{"compound": "KHg2", "space_group": "Imma", "system": "(110) surface, 8.6 Å film", "method": "LDA", "remark": "doubtful", "density of states within about 0.2 eV of the Fermi energy [states/eV per atom]": 0.393}
{"compound": "tantalum tungsten titanium carbide TaWTi₆C₈", "space_group": "P2/m, No. 10", "method": "rev-vdW-DF2", "E_f [eV atom⁻¹]": -0.88}
{"compound": "scheelite-type O₄RbTc(001) surface", "space_group": "I4₁/a, No. 88", "system": "9.8 Å film", "method": "LDA", "theoretical E_g^dir [eV]": 3.583}
{"compound": "ordered Sn₀.₁₂₅Si₀.₈₇₅", "space_group": "P4̄3m, No. 215", "method": "MACE-MPA-0 (machine-learned potential)", "modulus of rigidity (Hill average) [GPa]": 39.58, "E_VRH [GPa]": 102.2, "mixing energy relative to Si and Sn in the Fd3̄m structure [meV/atom]": 78.42, "Poisson's ratio ν_H in the Hill approximation": 0.290, "empirical Vickers hardness estimate [GPa]": 5.977, "longitudinal wave velocity of the polycrystalline aggregate [km/s]": 6.746}
{"compound": "GeMgO₄Sn₂", "space_group": "Pm, No. 6", "system": "neutral germanium-on-tin antisite (site 2 of 2), 32-atom cell", "method": "rVV10", "theoretical largest E_g near the Fermi energy [eV]": 1.086, "theoretical E_LUMO − E_HOMO [eV]": 1.086}
{"compound": "NiSeTe(112̄0) surface", "space_group": "P3m1, No. 156", "system": "9.3 Å film", "method": "r2SCAN", "E_vac − E_F [eV]": 4.87}
{"compound": "wurtzite BP(112̄0) surface", "system": "14.4 Å film", "method": "PBE+D4", "ionization potential [eV]": 5.32}
{"compound": "lanthanum copper oxide LaCuO₂", "system": "thin (112̄0)-oriented layer, about 8 Å thick, with In for the outermost La", "method": "HSEsol", "theoretical VBM–CBM gap [eV]": 2.71}
{"compound": "lithium magnesium mercury germanide Li₄MgHg₂Ge", "space_group": "R3m, No. 160", "system": "silver at the mercury position (8-fold site), 1 in 8", "method": "PBEsol", "substitution energy E_sub [eV]": 0.32}
{"compound": "SbTe₂", "space_group": "P3̄m1, No. 164", "method": "LDA", "density of states within about 0.4 eV of the Fermi energy [states/eV per atom]": 0.564}
{"compound": "ordered MoSe₀.₅Te₁.₅", "space_group": "P3m1, No. 156", "system": "neutral vacancy on the tellurium sublattice (site 1 of 3), 24-atom cell, from the pure elements", "method": "r2SCAN", "remark": "doubtful: it includes the strain energy of another functional's geometry", "E_f [eV]": 2.53}
{"compound": "ordered Ta₀.₅Nb₀.₅C(112̄0) surface", "space_group": "P6̄m2, No. 187", "system": "3.7 Å film", "method": "PBEsol", "average nearest-neighbor distance ⟨d_NN⟩ [Å]": 2.053, "film thickness (nucleus to nucleus) [Å]": 2.890, "closest atom–atom distance [Å]": 1.997}
{"compound": "rock-salt NTi", "method": "LDA", "E_f [eV atom⁻¹]": -2.27, "observed": "formation enthalpy -336.6 kJ/mol (face-centred cubic, 298 K)"}
{"compound": "Cd2HgSeTe2", "space_group": "P3m1", "system": "Br substituting for Se, 1 in 4", "method": "PBEsol", "theoretical E_LUMO − E_HOMO [eV]": 0.000}
{"compound": "ordered InAs₀.₅Sb₀.₅", "space_group": "P3m1, No. 156", "system": "neutral vacancy on the arsenic sublattice, 36-atom cell, from the pure elements", "method": "SevenNet-0 (machine-learned potential)", "E_f [eV]": 1.32}
{"compound": "alpha-CdSO4", "space_group": "Pmn21", "system": "N substituting for O (site 3 of 3), 1 in 16", "method": "HSE06", "theoretical E_LUMO − E_HOMO [eV]": 2.612, "total magnetic moment per cell [Bohr magnetons]": 1, "largest local magnetic moment (spin contribution) [Bohr magnetons]": 0.504}
{"compound": "Co₂Al₅ intermetallic", "space_group": "C2/m, No. 12", "method": "LDA", "density of states within about 0.2 eV of the Fermi energy [states/eV per atom]": 0.408}
{"compound": "Ni3S2", "system": "(10-11) film, about 8 Å thick, with Cr for the outermost Ni", "method": "LDA", "density of states within about 0.2 eV of the Fermi energy [states/eV per atom]": 0.609, "spin polarisation near the Fermi level [%]": 12.60, "largest local magnetic moment (spin contribution) [Bohr magnetons]": 2.844}
{"compound": "ordered Al₀.₇₅In₀.₂₅As₀.₂₅Sb₀.₇₅(112̄0) surface", "space_group": "R3m, No. 160", "system": "13.0 Å film", "method": "PBEsol+D3(BJ)", "conduction band minimum below the vacuum level [eV]": 4.39}
{"compound": "zinc tungsten oxide ZnWO₄", "space_group": "P2/c, No. 13", "system": "(001) facet, 5.0 Å film", "method": "PET-MAD-S 1.6 (machine-learned potential)", "specific surface energy [J/m²]": 0.71}
{"compound": "rock-salt BaSe", "space_group": "Fm-3m", "system": "neutral O interstitial, 32-atom cell", "method": "PBEsol", "maximum change in position of a host atom [Å]": 0.293}
{"compound": "ordered In₀.₂Ga₀.₈As", "space_group": "Imm2, No. 44", "method": "LDA", "bulk elastic modulus [GPa]": 70}
{"compound": "InAlB2P4", "space_group": "R3m", "system": "neutral In vacancy, 32-atom cell", "method": "LDA", "density of states within about 0.4 eV of the Fermi energy [states/eV per atom]": 0.150}
{"compound": "wurtzite MgO", "space_group": "P6₃mc, No. 186", "system": "nitrogen at the oxygen position, 2.78% N", "method": "PBE", "total magnetic moment per cell [Bohr magnetons]": 1, "largest local magnetic moment (spin contribution) [Bohr magnetons]": 0.575}
{"compound": "hafnium tungsten chromium nitride HfW₂CrN₂", "space_group": "P4mm, No. 99", "method": "PBEsol", "remark": "doubtful: it includes the strain energy of another functional's geometry", "E_f [eV atom⁻¹]": -0.85}
{"compound": "monoclinic WO3", "space_group": "P21/c", "system": "neutral O vacancy (site 3 of 6), 32-atom cell", "method": "HSE06", "remark": "doubtful", "total magnetic moment per cell [Bohr magnetons]": 0.490, "largest local magnetic moment (spin contribution) [Bohr magnetons]": 0.085}
{"compound": "C54 TiSi2", "space_group": "Fddd", "system": "(100) surface, 3.6 Å film", "method": "PBEsol", "E_vac − E_F [eV]": 3.96, "observed": "TiSi2 (Fddd): work function 3.95 eV"}
{"compound": "Co", "system": "thin (111)-oriented layer, about 14 Å thick", "method": "PW91", "density of states within about 0.2 eV of the Fermi energy [states/eV per atom]": 1.097, "spin polarisation near the Fermi level [%]": -71.63, "largest local magnetic moment (spin contribution) [Bohr magnetons]": 1.763}
{"compound": "ordered PbZr₀.₅Ti₀.₅O₃", "space_group": "Fm3̄m, No. 225", "method": "PBE", "remark": "doubtful", "electron effective mass [m_e]": 0.73}
{"compound": "Bi₃SbTe₆", "space_group": "Cm, No. 8", "system": "ultrathin sheet, 2 layers", "method": "HSE06", "ionization potential [eV]": 5.09}
{"compound": "ordered Mg₀.₁₂₅Cd₀.₃₇₅Hg₀.₂₅Zn₀.₂₅Te", "space_group": "C2, No. 5", "method": "PET-OMat-S+D3(BJ) (machine-learned potential)", "modulus of rigidity (Hill average) [GPa]": 14.32, "E_VRH [GPa]": 38.47, "highest Gamma-point phonon wavenumber of the calculated cell [cm⁻¹]": 263.7, "energy of mixing ΔE_mix (reference states: Cd₂HgZnTe₄ and Mg₂HgZnTe₄, both in space group I4̄) [meV/atom]": -0.153, "Poisson's ratio ν_H in the Hill approximation": 0.343, "longitudinal wave velocity of the polycrystalline aggregate [km/s]": 3.146}
{"compound": "GaAl2BN4", "space_group": "Fmm2", "system": "neutral Ga-on-Al antisite (site 1 of 2), 32-atom cell", "method": "PBE+D3", "theoretical largest E_g near the Fermi energy [eV]": 2.914, "theoretical E_LUMO − E_HOMO [eV]": 2.914}